DFT results

cubic MgZrF6 by RS-DDH+SOC => calculated lowest direct band-gap energy E_dir 12.59 eV